Calculated properties

At the r2SCAN+rVV10 level, CuPt-ordered InSb0.5As0.5 (R3m) shows a permittivity at 633 nm (ε1) of 15 and a permittivity at 633 nm (ε2) of 13.